DFT results

[hybrid DFT (HSE06)] chalcopyrite GaAgSe2 in I-42d, point defect Ru_Ga, 1 in 10 (remark: doubtful: it includes the strain energy of another functional's geometry): substitution energy = 2.8 eV
[DFT (PBEsol)] BiKSeTe in R3m, point defect P_Se, 1 in 7: substitution energy = 2.2 eV
[DFT (PBEsol)] ZrHfN2 in Pmmn, point defect Nb_Hf, 1 in 8: substitution energy = 1.2 eV
[MACE-MPA-0 (machine-learned potential)] CdLi2SiS4 in I-4, vanadium substitutional on Si, 1 in 4: substitution energy = 0.2 eV
[PET-OMat-S (machine-learned potential)] ZrNbNO3 in P21, Hf substituting for Zr, 1 in 4: substitution energy = -0.3 eV
[hybrid DFT (HSE06)] Rh3MgB in C2, point defect Cd_Mg, 1 in 6: substitution energy = 1.0 eV
[hybrid DFT (HSE06)] CuSrSi3 in I4mm, point defect In_Si (5-fold site), 1 in 27: substitution energy = 0.4 eV
[rVV10] Te2Se in R3m, point defect Bi_Se, 1 in 16: substitution energy = 0.6 eV
[r2SCAN+rVV10] CaGe2O5 in P-1, Ag substituting for Ge (site 3 of 3), 1 in 8 (remark: doubtful: it includes the strain energy of another functional's geometry): substitution energy = 8.0 eV
[PET-OMat-S (machine-learned potential)] Na2InBiI6 in R3, Si substituting for Bi, 1 in 4: substitution energy = 1.5 eV
[r2SCAN+rVV10] CoFe2 in I4/mmm, point defect Mn_Co, 1 in 9 (remark: doubtful: it includes the strain energy of another functional's geometry): substitution energy = 1.0 eV
[hybrid DFT (HSE06)] Ti3ZrHf2N6 in P3m1, vanadium substitutional on Hf (site 2 of 2), 1 in 8 (remark: doubtful: it includes the strain energy of another functional's geometry): substitution energy = 1.4 eV
[optB86b-vdW] B2 AlNi in Pm-3m, point defect Cd_Ni, 1 in 16 (remark: doubtful: it includes the strain energy of another functional's geometry): substitution energy = 2.6 eV
[hybrid DFT (HSE06)] Al3Ga2N4P in R3m, point defect As_N (site 3 of 4), 1 in 12 (remark: doubtful: it includes the strain energy of another functional's geometry): substitution energy = 2.2 eV
[MACE-MPA-0 (machine-learned potential)] Fe13Ge3 in Pm-3m, point defect Al_Fe (site 2 of 4), 1 in 26: substitution energy = -0.9 eV
[PET-OMat-S (machine-learned potential)] RhTiAs in Pnma, point defect Hf_Ti, 1 in 8: substitution energy = -0.3 eV